Simulation summary

Q: What does MACE-MPA-0 (machine-learned potential) give for the Ni-Cu compound Ni3Cu [Cmmm, No. 65]?
A: The formation enthalpy is 0.08 eV atom⁻¹.

Q: What does WC give for Nb4CP3 [Pmmm, No. 47] (at 20 GPa)?
A: The density of electronic states g(E) within roughly 0.2 eV on either side of the Fermi level is 0.512 states/eV per atom.

Task: estimate the HSE06@PBE result for Mg2GeSiN4 [Pc, No. 7].
Answer: calculated band gap 4.84 eV

Task: estimate the r2SCAN result for the Ni-Al compound Ni3Al2 [P4/mmm, No. 123].
Answer: density of electronic states g(E) within roughly 0.2 eV on either side of the Fermi level 0.579 states/eV per atom, spin polarisation of the electronic states near the Fermi level -18.99 % and maximum spin magnetic moment on a single atom 0.465 μ_B

Q: What does GLLB-SC give for MgV2O6 [C2/m] (at 10 GPa)?
A: The hole effective mass m_h* harmonically averaged over directions is 2.804 m0.

Task: estimate the PET-OMat-S (machine-learned potential) result for Fe2OF3 [Cmcm] (+1% biaxial strain in the (001) plane) (remark: not the ground state).
Answer: volume per atom 12.3 Å3/atom

Task: estimate the PBEsol result for a 2D sheet of TaWS2Te2 (remark: doubtful).
Answer: workfunction 5.55 eV

Task: estimate the MACE-MPA-0 (machine-learned potential) result for platinum copper arsenide (PtCu3As2) [P-4m2, No. 115].
Answer: second-order elastic constant C44 1.99 GPa and Poisson's ratio (Hill) 0.456